Computed values

C20H24N2O10 (space group P-1, No. 2) by r2SCAN+rVV10 => 2p-projected electron count per C site in the occupied bands 2.6, band center ε_2p − E_VBM of occupied C states -5.18 eV, 1s-projected electron count per H site in the occupied bands 0.6, band center ε_1s − E_VBM of occupied H states -6.27 eV, 2p-projected electron count per O site in the occupied bands 4.8, band center ε_2p − E_VBM of occupied O states -3.58 eV
Zr2Rh2In (space group P4/mbm, No. 127) by DFT-r2SCAN => 4d-projected electron count per Zr site in the occupied bands 2.9, zirconium 4d band centre (filled states only, Fermi level at zero) -2.50 eV, 4d-projected electron count per Rh site in the occupied bands 8.3, rhodium 4d band centre (filled states only, Fermi level at zero) -2.77 eV, 5s-projected electron count per In site in the occupied bands 1.1, indium 5s band centre (filled states only, Fermi level at zero) -6.10 eV